A triangular 15-atom Ir island on the (111) surface of Ir in Fm-3m (unreconstructed, one layer high on the crystal's own sites, 6×6 cell, bounded by A steps (square microfacets)) was studied in PBEsol, where its relaxation energy (unrelaxed minus relaxed) equals 1.62 eV, its average bond length in the island equals 2.631 Å and its average height above the clean terrace equals 2.13 Å.